crystal, system, method, remark, result
amorphous In-Ga-Zn oxide (In:Ga:Zn = 3:1:1), "O atom (bonded to 2 In and 1 Zn; 2.73 Å from the defect) at an O vacancy holding two H (charge 0; as two H on metals; the missing O was bonded to 2 In and 2 Zn; nearest metals Zn at 1.9 Å, In at 2.2 Å, Zn at 2.5 Å, In at 2.5 Å and Zn at 3.0 Å)", LAK on r2SCAN geometries, "such values missed their lab check; a learned potential made the glass; the sign means little, as η is near 1", ¹⁷O quadrupolar coupling constant C_Q -2.77 MHz
InGaZnO4 in a low-density amorphous state at 4.75 g/cm³, "O atom (bonded to 1 Ga and 2 Zn; 3.79 Å from the defect) at interstitial H (charge -1; as a hydroxyl; nearest metals Zn at 2.5 Å, In at 2.6 Å, Zn at 2.6 Å, In at 3.0 Å and Zn at 3.0 Å)", LAK on r2SCAN geometries, "such values missed their lab check; a learned potential made the glass; it may ionize in a larger cell; metals trap two of the electrons, and in HSE06 such forms are almost never as stable as charge +1; the sign means little, as η is near 1", ¹⁷O quadrupolar coupling constant C_Q 2.70 MHz
amorphous 1:3:2 indium-gallium-zinc oxide, "O atom (bonded to 2 In and 2 Zn; 3.94 Å from the defect) at interstitial H (charge -1; as a hydroxyl; nearest metals Zn at 2.4 Å, Zn at 2.5 Å, Ga at 2.5 Å, Zn at 2.8 Å and In at 3.1 Å)", r²SCAN, "such values missed their lab check; a learned potential made the glass; metals trap two of the electrons, and in HSE06 such forms are almost never as stable as charge +1; includes a lasting rearrangement of the glass; the sign means little, as η is near 1", ¹⁷O quadrupolar coupling constant C_Q -2.49 MHz; electric field gradient asymmetry parameter 0.90
amorphous ternary oxide containing indium and zinc in a mole ratio of 1 to 1, "O atom (bonded to 2 In and 1 Zn; 3.99 Å from the defect) at an O vacancy (charge +2; the missing O was bonded to 2 In and 1 Zn; nearest metals In at 2.0 Å, In at 2.1 Å, Zn at 2.8 Å, Zn at 3.3 Å and Zn at 3.5 Å)", HSE06 on r2SCAN geometries, such values missed their lab check; a learned potential made the glass, ¹⁷O quadrupolar coupling constant C_Q 5.21 MHz